DFT results

Compound; Symmetry; Case; Theory; Calculated energy band gap [eV]
tetragonal PdPtSn4; #123; -; HSE06; 0.00
(0 0 1) orthorhombic NbVSi surface; #62; 3.9 Å slab; PBEsol; 0.00
Ge6SiC; Cm; -; HISS; 0.00
(1 0 0) tetragonal Ti2NbZn surface; #139; 5.9 Å slab; HSE06; 0.00